GGA-PBEsol gives Cd2Zn2SeTe3 (Pmm2) (remark: doubtful) a mean electronic relative permittivity of 8.960, a mean lattice thermal conductivity at 300 K of 5.153 W/(m K), a mean lattice thermal conductivity at 300 K with a single isotope of each element of 5.240 W/(m K) and a long-wavelength refractive index (mean over directions) of 2.993.
GGA-PBEsol gives Si4SeS5O2 (P1) a mean electronic relative permittivity of 4.737 and a long-wavelength refractive index (mean over directions) of 2.176.